Task: estimate the r2SCAN+rVV10 result for an unsupported (100) nanosheet comprising 8 cationic layers of t-HfO2 (P42/nmc) (+3% biaxially strained bare slab, indexed to a 3.6 × 3.6 × 5.2 Å cell) (remark: not checked against measurements; the film left that phase as it relaxed, and what it became depends on the search).
Answer: half the slab's total excess 2D stress along the 5.31 Å lattice vector (tensile positive) -6.99 N/m, excess in-plane normal force per unit width per face perpendicular to the 5.31 Å cell edge (positive in tension) 10.54 N/m and magnitude of the excess shear stress per face along the 5.31 Å cell edge 0.03 N/m